Calculated properties

| formula | case | method | remark | result |
|---|---|---|---|---|
| decomposition of surface-bound HCOOH to surface-bound HCOO and H on Mo(110) with 2.7 coadsorbed CH2CHCH2 per nm² | slab cell with a surface area of 1.12 nm² | r2SCAN+rVV10//rev-vdW-DF2 | the same calculation in rev-vdW-DF2 missed its lab check on clean surfaces' barriers; any barrier to entering the layer is left out; further bonds break past the saddle | apparent activation barrier, referenced to the gas-phase reactant -1.33 eV |
| the reaction Ru(CH2CHCHCH2)(PhEt)* → Ru(CH2CHCHCH)(PhEt)* + H* on Ru(0001) precovered with 5.0 O per nm² | 1.59 nm² cell, PhEt: ethylbenzene | RPBE//rev-vdW-DF2 | - | apparent activation barrier, referenced to the gas-phase reactant 1.14 eV; change in transition-state energy from the clean surface, with both energies relative to the gas 1.28 eV |
| reaction Rh(acac)(cod)* → Rh(cod)* + acac* on Rh(211) precovered with 7.9 NH per nm² | 1.78 nm² cell, acac: acetylacetonate, cod: 1,5-cyclooctadiene | r2SCAN+rVV10//rev-vdW-DF2 | the same calculation in rev-vdW-DF2 missed its lab check on clean surfaces' barriers; any barrier to entering the layer is left out; the slab's lower magnetic state isn't used | apparent activation barrier, referenced to the gas-phase reactant -0.67 eV |
| the reaction HCOOH* → HCOO* + H* on Ir(111) precovered with 1.9 (Cp) per nm² | 1.61 nm² cell | optB88-vdW//rev-vdW-DF2 | the same calculation in rev-vdW-DF2 missed its lab check on clean surfaces' barriers; the layer has a lower arrangement that the search missed; any barrier to entering the layer is left out | apparent activation barrier, referenced to the gas-phase reactant -0.49 eV |